The band of the O-H stretch of hydrogen-bonded OH2 bonded to La (one mode per cell) at the reacting site after the step La-O-H* + Hf(NMe2)4 → La-O-Hf(NMe2)3* + HNMe2 (earlier: LaCp3 binds at O-H and loses Cp as CpH, then H2O replaces the grafted group's Cp with OH, releasing CpH (twice)) on α-cristobalite SiO2(101) with 4.9 single silanols per nm² (1.6 nm² cell) was studied in r²SCAN+rVV10 (remark: not checked against measurements; other bonds also changed, which the equation doesn't show; the product may have lower forms), where its IR intensity per cell with the field normal to the surface equals 310 km/mol.